Calculated properties

Calculations on La2Cu in Cmcm with r²SCAN yield a distance between the nearest lanthanum and copper atoms of 3.04 Å.
Calculations on Zr3MnIr2 in P4/mmm with r²SCAN yield a distance between the nearest zirconium and iridium atoms of 2.82 Å and a distance between the nearest zirconium and manganese atoms of 2.91 Å.
Calculations on KBeScF6 in P2_1/m with r2SCAN + SOC yield a valence-band spin-splitting energy of 0.00 meV, a VB spin-splitting coefficient α of 0.00 eV Å, a conduction-band spin splitting of 0.00 meV and a spin-splitting parameter α of the conduction band of 0.00 eV Å.
With r²SCAN, we obtain for Lu2Rh3Cd in P-3m1 a bare Drude plasma energy of 4.49 eV, a lowest bare plasma energy over all polarisations of 4.24 eV, a ħω of the lowest plasmon of 12.83 eV, a quasi-static Q_LSPR (−ε_1/ε_2) at 633 nm of 0.29, a solar energy absorption of an opaque layer of 42 % and a daylight transmittance of a 10 nm film of 32 %.
Calculations on Hf4SnPN2 in P-6m2 with r²SCAN yield an unsigned quadrupole coupling constant (QCC) of N of 0.135 MHz and a highest nuclear quadrupole resonance frequency of nitrogen of 0.101 MHz.
Calculations on LaGaBr4 in C2/m with r2SCAN+rVV10 yield a m_e* of 2.10 m_e.
With r²SCAN, we obtain for ScCo2SiC in Cmcm a mean imaginary part of the interband dielectric function from 800 to 2500 nm of 27.
Calculations on V4O7F5 in P1 with r2SCAN+U yield a m_e* of 4.40 m_e.
Calculations on PaO(PO4) in C2/c with r2SCAN shifted to the HSE06 gap yield an E_onset (direct absorption, α = 1/μm) of 5.34 eV, a calculated energy difference ΔE (absorption onset minus band gap) of 0.32 eV, an E_onset (direct absorption, α = 10/μm) of 5.65 eV, a linear absorption coefficient (direct transitions, 589 nm) of 0.00 per μm and a η_max of an ideal 0.5 μm thick solar cell (direct transitions only) of 0.0 %.
With r²SCAN, we obtain for Mg8CuAu2 in C2/m an imaginary part of the interband dielectric function at 0.5 eV of 95, an imaginary part of the interband dielectric function at 0.75 eV of 56, an imaginary part of the interband dielectric function at 1 eV of 36, an imaginary part of the interband dielectric function at 1.25 eV of 28, an imaginary part of the interband dielectric function at 1.5 eV of 30 and an imaginary part of the interband dielectric function at 2 eV of 16.
With r2SCAN+U, we obtain for NaCeTi2O6 in Pmn21 a principal EFG component V_zz at the Na site of -0.61 ×10²¹ V/m², a η_Q(Na) of 0.51, an unsigned quadrupole coupling constant (QCC) of Na of 1.53 MHz, a highest nuclear quadrupole resonance frequency of sodium of 0.800 MHz, a principal EFG component V_zz at the Ti site of -0.41 ×10²¹ V/m² and a η_Q(Ti) of 0.72.
With r²SCAN, we obtain for LiPuSe2 in R-3m a saturation magnetisation μ_0M_s of 0.59 T.